Calculated properties

1. NiSi (Pnma), Cd migration by the vacancy mechanism, on Si's site, paired with a vacancy of Si, axes b < a < c: PBEsol on r²SCAN geometries (remark: not checked against measurements; an upper bound; activation energies built on it missed their lab check) migration barrier (along [010]) 1.56 eV, upper bound on the migration barrier (in all three dimensions) 1.90 eV, top of the highest hop in which the guest moves (above the lowest guest-vacancy pair) 0.33 eV
2. tungsten carbide (W2C) (P-31m, No. 162), Cr hopping between interstitial positions: optB86b-vdW on r²SCAN geometries (remark: not checked against measurements) migration barrier (within the (001) plane) 1.12 eV, migration barrier (in all three dimensions) 1.76 eV, solution energy at the highest saddle (against bulk Cr) 5.02 eV